(001) face of silicon (2×1 structure, rest of the surface covered with H), band of the bend of SiH bonded to Cl and two Si (the lower in wavenumber of 2 such; one mode per cell) at the reacting site before the step Cl* + H* → HCl(g) (with one atom from each of two neighbouring top atoms that aren't dimerised (SiH-Cl and GeH-H); each site atom also has an outer H), A_cell = 2.4 nm² by r2SCAN+rVV10 (remark: not checked against measurements; this method's intensities are noisy on Si and Ge, and weak ones by twofold or more) => per-cell infrared absorption intensity for light polarized normal to the surface 0.0 km/mol
α-cristobalite SiO2(101) with 4.9 NH2 per nm², band of the Si-N stretch of NH2 bonded to Hf and Si (mixed with the motion of the slab's own bonds; one mode per cell) at the reacting site after the step N-H* + Hf(NEtMe)4 → N-Hf(NEtMe)3* + HNEtMe, 1.6 nm² cell by r2SCAN+rVV10 (remark: not checked against measurements; one of several forms of this termination; the product may have lower forms; less sure, as it couples to atoms that were held) => per-cell infrared absorption intensity for light polarized normal to the surface 75 km/mol
HfO2(-111) (monoclinic, hydroxylated, terminal OH 2.3/nm², bridging OH 2.3/nm²), band of the bend of OH bonded to Hf (one mode per cell) at the reacting site before the step O-H* + SiMe3Cl → O-SiMe3* + HCl, A_cell = 1.3 nm² by PBEsol (remark: not checked against measurements) => per-cell infrared absorption intensity for light polarized normal to the surface 18 km/mol
β-Si3N4(0001) with NH2 and NH coverages of 6.0 and 6.0 nm⁻², band of the symmetric N-H stretch of weakly hydrogen-bonded NH2 bonded to Si (4 modes per cell) at the reacting site after the step N-H* + MoF6 → N-MoF5* + HF, A_cell = 1.5 nm² by PBEsol (remark: not checked against measurements; the product may have lower forms) => per-cell infrared absorption intensity for light polarized normal to the surface 20 km/mol